1. low-density amorphous InGaZnO₄ (5.53 g/cm³), O atom (bonded to 1 In, 1 Ga and 1 Zn; 3.21 Å from the defect) at interstitial H (charge +1; as a hydroxyl; nearest metals Zn at 2.4 Å, Ga at 2.6 Å, Ga at 2.6 Å, In at 3.1 Å and Zn at 3.2 Å): LAK on r2SCAN geometries (remark: such values missed their lab check; a learned potential made the glass) quadrupole coupling C_Q of ¹⁷O 5.52 MHz